First-principles data

PbSb4Te7 (space group P-3m1), substitutional Sn on the Sb site (site 1 of 2), 8.33% Sn-doped by rVV10 → calculated E_LUMO − E_HOMO 0.000 eV
CuCrS2 (space group R3m), neutral Cr vacancy, under +3% of biaxial strain in the (0001) plane, 28-atom cell by LDA (remark: doubtful: the moment doesn't fit the electron count, so bands are partly filled on this k-mesh) → calculated E_LUMO − E_HOMO 0.000 eV
Pb3SnS4 (space group P4/mmm) by LDA → calculated E_LUMO − E_HOMO 0.062 eV
In3PAs2 (space group Imm2), Ge substituting for In (next to 2 As and 2 P), 16.7% Ge by LDA → calculated E_LUMO − E_HOMO 0.000 eV
CsNiCl3 (space group P63/mmc) by HSE06 → calculated E_LUMO − E_HOMO 4.115 eV, largest local magnetic moment (spin contribution) 1.649 μB [experimental value: ordered moment 1.04 μB (for Ni, neutron scattering)]
nevskite (BiSe) (space group P-3m1), Sb substituting for Bi (site 2 of 3), 4.17% Sb by HSE06 → calculated E_LUMO − E_HOMO 0.095 eV
LiSrTiH6 (space group F-43m), substitutional Cd on the Li site, substituted fraction x = 1/4 by revPBE → calculated E_LUMO − E_HOMO 0.000 eV
GaTe, neutral antisite Te on the Ga sublattice (site 2 of 3) in a sheet, 36-atom supercell by HSE06 → calculated E_LUMO − E_HOMO 0.843 eV, net spin magnetic moment per cell 1 μB, largest local magnetic moment (spin contribution) 0.204 μB
BaTiO3 (space group Pmm2), substitutional Nb on the Ti site, doped with 25% niobium and biaxially strained by -1% in the (100) plane by PBE0 → calculated E_LUMO − E_HOMO 0.000 eV
La4BiSb3 (space group Pm-3m), neutral Bi-on-Sb antisite, 32-atom cell by PBE+D3(BJ) → calculated E_LUMO − E_HOMO 0.000 eV
CdIn2SnO6 (space group P-3m1), Hg substituting for In, 12.5% Hg by r2SCAN+rVV10 → calculated E_LUMO − E_HOMO 0.000 eV
In2PSb (space group P-4m2), substitutional Si on the Sb site, substituted fraction x = 1/8 by LDA → calculated E_LUMO − E_HOMO 0.000 eV
Ge7Si5 (space group P1), neutral Ge vacancy (next to 2 Ge and 2 Si), 36-atom supercell by PBEsol → calculated E_LUMO − E_HOMO 0.000 eV
Ge3Si (space group P3m1), substitutional Al on the Ge site (site 2 of 6), substituted fraction x = 1/24 by rVV10 → calculated E_LUMO − E_HOMO 0.000 eV
In2TeSe (space group R3m), substitutional As on the Se site, substituted fraction x = 1/7 by PBE+D3 → calculated E_LUMO − E_HOMO 0.000 eV
IrSi (space group P213), neutral Ir vacancy, 32-atom supercell by PBEsol → calculated E_LUMO − E_HOMO 0.000 eV
MnAl2O4 spinel (space group Fd-3m), substitutional Fe on the Mn site, substituted fraction x = 1/8 by HSEsol → calculated E_LUMO − E_HOMO 3.363 eV, net spin magnetic moment per cell 1 μB, largest local magnetic moment (spin contribution) 4.489 μB
In4GaAs2Sb3 (space group Cm), neutral In vacancy (next to 1 As and 3 Sb), 30-atom supercell by PBEsol (remark: doubtful: the moment doesn't fit the electron count, so bands are partly filled on this k-mesh) → calculated E_LUMO − E_HOMO 0.000 eV
GaAlAs2 (space group P3m1), Zn substituting for Ga (site 3 of 3), 1 in 9 by r2SCAN → calculated E_LUMO − E_HOMO 0.000 eV
Li6LaYBi4 (space group P2/m) by LDA → calculated E_LUMO − E_HOMO 0.000 eV
In2Al3Sb2As3 (space group Cm), substitutional Sn on the Sb site (next to 1 Al and 3 In), substituted fraction x = 1/6 by HSEsol → calculated E_LUMO − E_HOMO 0.000 eV
Mg2ZnO3 (space group P-3m1), substitutional Sn on the Mg site, +1.2% biaxial strain in the (0001) plane (cubic {111}), 1 in 8 substituted by PBE0@PBE → calculated E_LUMO − E_HOMO 2.488 eV
elpasolite-type Cs2AgInF6, substitutional O on the F site, 16.7% O-doped by PBEsol0 → calculated E_LUMO − E_HOMO 1.579 eV, net spin magnetic moment per cell 0.999 μB, largest local magnetic moment (spin contribution) 0.487 μB
SnSi3 (space group R3m), neutral Si vacancy (next to 3 Si and 1 Sn), 28-atom cell by r2SCAN → calculated E_LUMO − E_HOMO 0.000 eV